DFT results

compound; space group; theory; energy to lift an f electron into the empty bands, in the Hubbard-I limit [eV]
SmAsS; Pnma; PBEsol; 6.5
EuCuO2; R-3m; PBEsol; 8.0